DFT results

With OFR2, we obtain for HfTi2V2N5 (I4/mmm) a near-Fermi-level density of states (DOS, window half-width ≈ 0.2 eV) of 0.560 states/eV per atom.